| Crystal | Symmetry | System | Method | Remark | Result |
|---|---|---|---|---|---|
| PdAuIn2 | P-3m1 | -1.5% biaxial strain in the (0001) plane | TPSS | - | density of states N(E) averaged over approximately E$_F$ ± 0.2 eV 0.453 states/eV per atom; average band velocity magnitude at E$_F$ 8.774 10⁵ m/s |
| Sc$_2$InC | R$\bar{3}$m, no. 166 | - | HSE06 | - | density of states N(E) averaged over approximately E$_F$ ± 0.2 eV 0.213 states/eV per atom; average band velocity magnitude at E$_F$ 6.245 10⁵ m/s |
| TaHfVN$_3$ | P$\bar{6}$, no. 174 | - | PBEsol | - | density of states N(E) averaged over approximately E$_F$ ± 0.2 eV 0.345 states/eV per atom; Hill-averaged shear modulus G$_H$ 156.5 GPa; E$_{VRH}$ 395.6 GPa; single-crystal elastic constant C11 483.4 GPa; single-crystal elastic constant C12 206.4 GPa; single-crystal elastic constant C13 125.3 GPa |
| L12 Pt$_3$Ag | - | uniaxial [001] strain of -0.8% | LDA | doubtful | density of states N(E) averaged over approximately E$_F$ ± 0.2 eV 0.883 states/eV per atom |
| LaZn$_2$HgSi | I4mm, no. 107 | - | BLYP | - | density of states N(E) averaged over approximately E$_F$ ± 0.2 eV 0.308 states/eV per atom |
| TaTiNbAu | P4mm, no. 99 | - | PBEsol | - | density of states N(E) averaged over approximately E$_F$ ± 0.2 eV 0.910 states/eV per atom; average band velocity magnitude at E$_F$ 3.540 10⁵ m/s; Hill-averaged shear modulus G$_H$ 56.72 GPa; E$_{VRH}$ 153.7 GPa; single-crystal elastic constant C11 232.5 GPa; single-crystal elastic constant C12 163.9 GPa |
| Co$_2$SiGe$_2$ | P$\bar{3}$m1, no. 164 | using the Co$_2$GaGe$_2$ cell parameters | r2SCAN | - | density of states N(E) averaged over approximately E$_F$ ± 0.2 eV 0.493 states/eV per atom |
| YZr$_3$ | P4/mmm, no. 123 | - | HSE06 | - | density of states N(E) averaged over approximately E$_F$ ± 0.2 eV 0.781 states/eV per atom; average band velocity magnitude at E$_F$ 3.249 10⁵ m/s |